Simulation summary

| formula | space group | method | remark | result |
|---|---|---|---|---|
| Ba2 Rh1 | P63mc, #186 | DFT (PBEsol) | - | ρλ perpendicular to the c-axis 31.40 10⁻¹⁶ Ω m²; c-axis resistivity–mean free path product 21.11 10⁻¹⁶ Ω m²; ν_H 0.297; longitudinal acoustic velocity (polycrystalline average) 1.974 km s⁻¹; polycrystalline transverse sound velocity 1.062 km s⁻¹; Debye temperature from elastic constants 103.5 K |
| B2 Ca1 S6 Si1 | P1, #1 | DFT (PBEsol) | without LO-TO splitting | highest-frequency Γ mode without LO–TO splitting 717 cm^-1 |
| Li1 Ni1 Pb1 Sc1 | F-43m, #216 | rVV10 | - | lowest optical phonon frequency at Γ (imaginary shown as negative) 142.9 cm^-1 |
| YInN2 | I41/amd | DFT (PBEsol) | - | average electron effective mass 0.18 m_0 |
| Hf2C | P-3m1 | PET-MAD-S 1.6 (machine-learned potential) | - | V/N 16.2 A^3/atom |
| Co1 Pb2 | I4/mcm, #140 | PBEsol+DMFT | - | largest lasting magnetic moment of any d shell in the paramagnetic regime 0.463 μ_B; highest instantaneous on-site magnetic moment of the d electrons 1.479 μ_B; quasiparticle mass enhancement 1.698 |
| Br6 K2 Li1 Sc1 | I4/m, #87 | DFT (PBEsol) | - | V/N 28.6 A^3/atom |
| Hf1 In2 Y2 | Immm, #71 | AM05 | doubtful: it includes the strain energy of another functional's geometry | ΔE_f -0.25 eV/atom |
| In1 O2 S1 Y1 | P4mm, #99 | DFT (PBEsol) | - | calculated band gap 1.96 eV |
| Au3 In1 Zr4 | P4/mmm, #123 | hybrid DFT (HSE06) | - | V/N 20.0 A^3/atom |
| Hf2 N4 Nb1 Ti1 | P2/m, #10 | HSE03 | - | V/N 10.8 A^3/atom |
| In1 Sn1 Zr2 | P4/mmm, #123 | DFT-LDA | - | electronic DOS in a window of about ±0.2 eV centered on the Fermi energy 0.549 states/eV per atom; average Fermi velocity 5.191 10⁵ m/s |